First-principles data

compound & space group & system & method & result \\
\hline
Ti$_{4}$CoPd (110) & #123 & film thickness 8.5 Å & DFT (r2SCAN) & magnetic moment 0.35 μB per atom \\
La2OSe2 & Cmc21 & (100) surface, 6.2 Å film & DFT (PBEsol) & surface energy per unit area 0.90 J/m2 \\